Computed values

Fe2AlSi [Pm-3m], neutral silicon-site vacancy (site 1 of 2), 32-atom cell, from the pure elements
functional: r2SCAN+rVV10
formation energy: 1.80 eV

Pd4Ag [R-3m], neutral Pd vacancy (next to 3 Ag and 9 Pd), 35-atom cell, Pd-rich
functional: MS0
remark: doubtful: it includes the strain energy of another functional's geometry
formation energy: 1.37 eV

Ta2NbWS8 [P3m1], neutral W vacancy, 48-atom cell
functional: r2SCAN+SOC
remark: doubtful: the cells may differ in a second way, such as a distortion that only some of them made, so their differences needn't come from the stated change
density of states within about 0.4 eV of the Fermi level: 0.582 states/eV per atom

Cr3PtN [R-3m], O substituting for N, 1 in 7
functional: DFT (PBEsol)
remark: doubtful
density of states within about 0.4 eV of the Fermi level: 1.192 states/eV per atom
spin polarisation near the Fermi level: 1.78 %
largest spin moment on one atom: 0.703 μB

Sc3Rh2 [P-3m1], (0001) surface, 11.0 Å film
functional: DFT (PBEsol)
remark: doubtful
density of states within about 0.2 eV of the Fermi level: 0.782 states/eV per atom

AgSe3I [Pmna], bromine-on-selenium substitution (3-fold site), 1 in 24
functional: r2SCAN+D3(BJ)
remark: doubtful: it includes the strain energy of another functional's geometry
substitution energy: 0.72 eV

tricalcium aluminate (Ca3Al2O6) [I4/mmm], phosphorus-on-oxygen substitution (next to 1 Al), 1 in 30
functional: CAM-B3LYP
net spin moment of the cell: 1 μB
largest spin moment on one atom: 0.450 μB

BaRhIrSn2 [P4/nmm]
functional: hybrid DFT (HSE06)
density of states within about 0.4 eV of the Fermi level: 0.525 states/eV per atom

TiMo3Ga2C2 [P3m1], tungsten-on-molybdenum substitution (site 2 of 3), 1 in 12
functional: HISS
density of states within about 0.4 eV of the Fermi level: 0.319 states/eV per atom

Cr2Ta2C3 (110) surface [C2/m], 8.6 Å film
functional: BEEF-vdW
calculated band gap: 0.00 eV

TiNb [P4/nmm], (001) surface, 12.9 Å film
functional: DFT (PBEsol)
density of states within about 0.2 eV of the Fermi level: 1.438 states/eV per atom

gamma-lead tetragermanate, neutral germanium-site vacancy (site 1 of 3), 28-atom cell
functional: r2SCAN+rVV10
calculated widest gap near the Fermi level: 2.411 eV
calculated gap between filled and empty levels: 0.000 eV

AlGaSe2 [Cm]
functional: HSE06+D3(BJ)
remark: doubtful
mean electron effective mass: 0.39 m_e

In2Ga2S3Se3 [Cm], neutral indium-site vacancy (5-fold site), 30-atom cell, from the pure elements
functional: r2SCAN+rVV10
remark: doubtful: it includes the strain energy of another functional's geometry
formation energy: 3.07 eV

silica (SiO2) [Ibam], vanadium-on-silicon substitution (site 2 of 2), 1 in 12
functional: DFT (PBEsol)
remark: doubtful
calculated widest gap near the Fermi level: 3.207 eV
experiment: undoped SiO2 (quartz, P3121): band gap 9.0 eV (approximate)

YPtSn [P31m]
functional: DFT (PBEsol)
density of states within about 0.4 eV of the Fermi level: 0.352 states/eV per atom

InGa4N2As3 (11-20) surface [R3m], 7.4 Å film
functional: HSEsol
ionization energy: 5.30 eV

Ga8Te5S3 [P3m1], Se substituting for S (site 2 of 3), 1 in 9
functional: DFT (LDA)
calculated gap between filled and empty levels: 0.173 eV

Pd3CuGa2 (110) surface [P4/mmm], 4.4 Å film
functional: MACE-MPA-0 (machine-learned potential)
surface energy: 0.89 J/m2

Rb2CrH5 [P4/mmm], cadmium-on-chromium substitution, 1 in 4
functional: PBEsol+SOC
remark: not the ground state
net spin moment of the cell: 9.999 μB
largest spin moment on one atom: 2.898 μB
largest orbital moment on one atom, in size: 0.018 μB

SnZnO2 [Pm], (010) surface, 11.9 Å film
functional: DFT (r2SCAN)
calculated smallest direct gap: 1.588 eV

Sr4ZnCdO6 [C2/m]
functional: DFT (PBEsol)
density: 5.625 g/cm³
mean distance to the nearest neighbour: 2.188 Å
lattice constant a: 5.318 Å
lattice constant b: 13.22 Å
lattice constant c: 5.314 Å
β of the conventional cell: 99.29 °

W [Im-3m], Sn substituting for W, 1 in 54
functional: DFT (LDA)
remark: doubtful: it includes the strain energy of another functional's geometry
substitution energy: 1.23 eV

ScNiAl4 (110) surface [P2_1/m], 3.8 Å film
functional: DFT (r2SCAN)
work function: 4.23 eV

L12 TiIr3 [Pm-3m]
functional: r2SCAN+rVV10
density of states within about 0.4 eV of the Fermi level: 0.689 states/eV per atom

Mg6Ag5Sn [C2/m], neutral silver-site vacancy (site 3 of 3), 24-atom cell
functional: MS-B86bl
density of states within about 0.4 eV of the Fermi level: 0.296 states/eV per atom

MoRh2Co (100) surface [I4/mmm], 7.5 Å film
functional: DFT (PBEsol)
surface energy: 3.02 J/m2

Y3Ru2Ni [P4/mmm], neutral ruthenium on the yttrium site (8-fold site), 24-atom cell
functional: HISS
density of states within about 0.4 eV of the Fermi level: 0.414 states/eV per atom
spin polarisation near the Fermi level: -13.26 %
net spin moment of the cell: 4.596 μB
largest spin moment on one atom: 2.085 μB

Y3NiIn3Si2 [P31m], neutral yttrium self-interstitial, 27-atom cell, from the pure elements
functional: DFT (r2SCAN)
formation energy: 4.30 eV

RbK2IrH6 [Fm-3m], neutral H vacancy, 30-atom cell, from the pure elements
functional: BEEF-vdW
remark: doubtful: it includes the strain energy of another functional's geometry
formation energy: 1.32 eV

Cs2HgClBr3 [Immm], (100) surface, 13.6 Å film
functional: BEEF-vdW
remark: doubtful: it includes the strain energy of another functional's geometry
surface energy: 0.17 J/m2

CdZn4S4Se (100) surface [I-4m2], 3.9 Å film
functional: hybrid DFT (HSE06)
surface energy: 0.33 J/m2